Computed values

formula & system & functional & remark & largest harmonic wavenumber of the guest species with the host immobilized [cm⁻¹] & 2nd highest harmonic normal-mode frequency of the gas species with the glass network fixed [cm⁻¹] & 3rd largest harmonic wavenumber of the guest species with the host immobilized [cm⁻¹] & 4th highest harmonic vibrational wavenumber of the guest in the rigid glass [cm⁻¹] & 5th highest harmonic vibrational wavenumber of the guest in the rigid glass [cm⁻¹] \\
\hline
amorphous SiO2 of ordinary density, built by bond switching & one triplet O2 molecule, at one cell's lowest site, centred 3.25 Å from the nearest atom of the undisturbed glass, closest contact O to O 3.19 Å, at rest & r²SCAN+rVV10 & the glass is a bond-switching model; the search can miss sites where the gas takes an electron or reacts & 1630 & 80 & 50 & 50 & 40 \\